First-principles data

We ran MACE-MPA-0 (machine-learned potential) on InRh$_2$V$_2$ (No. 139) and found that its lowest optical phonon frequency at Γ (imaginary shown as negative) is 80.99 1/cm.

When ordered Sc$_3$Hf$_{0.5}$Zr$_{0.5}$O (No. 8) is calculated with r2SCAN, the Debye temperature from elastic wave velocities is 388.0 K.

We ran PBEsol+D3(BJ) on C18H12N4 (P-1) (at 1 GPa) and found that its electron effective mass is 1.18 m₀.

We ran rev-vdW-DF2 on SiCl$_3$At (No. 31) and found that its electron effective mass is 0.73 m₀.

We ran r2SCAN on ordered Hf$_{0.5}$Zr$_{0.5}$Ga (No. 5) (-3% biaxial strain in the (100) plane) and found that its unit-cell edge length a is 20.62 Å, its unit-cell edge length b is 5.279 Å, its unit-cell parameter c is 5.279 Å, its volumetric mass density is 9.459 g/cc, its nearest-neighbor distance averaged over all atoms is 2.598 Å and its shortest bond length from Hf to its first coordination sphere is 2.738 Å.

We ran r2SCAN on Cd$_3$Ag$_2$Au$_4$ (No. 12) (remark: without LO-TO splitting) and found that its maximum zone-center phonon frequency (no LO-TO splitting) is 156 1/cm.

When ordered BaAl$_{1.5}$Ga$_{0.5}$O$_4$ (No. 143) is calculated with HSE06, the unit-cell edge length a is 5.237 Å, the unit-cell parameter c is 8.945 Å, the volumetric mass density is 4.324 g/cc and the nearest-neighbor distance averaged over all atoms is 1.912 Å.

When Ba2SnSe2S2 (P21/m) is calculated with r2SCAN (remark: doubtful), the hole effective mass (harmonic mean over directions) is 0.500 m₀.

We ran PET-OMat-S (machine-learned potential) on LiCaP (No. 194) and found that its second-order elastic constant C$_{44}$ is 42.72 GPa, its ν$_H$ is 0.180, its polycrystalline longitudinal sound velocity is 6.854 km/s, its transverse elastic wave velocity in the polycrystal is 4.282 km/s and its Debye temperature from elastic wave velocities is 523.4 K.

When Cu3Al2GaSe6 (C2) is calculated with rVV10, the heat of formation is -0.42 eV atom⁻¹.

We ran r2SCAN on Hf3Mn2Ag (P4/mmm) (at 10 GPa) and found that its volume per atom is 15.9 Å³/atom.

We ran r²SCAN+D3(BJ) on ReVMo$_2$S$_8$ (No. 44) and found that its electron effective mass is 0.73 m₀.